First-principles data

Calculations on the W–vacancy complex (W_Hf–V_Hf) in monoclinic hafnia (charge -1, spin 1/2, about C1 symmetry, nucleus: O with 2 Hf at 2.11 to 2.22 Å, with the most spin) with HSE06 (remark: this charge is never the stable one) yield an integrated p spin density inside the atomic PAW sphere of 0.707 electrons.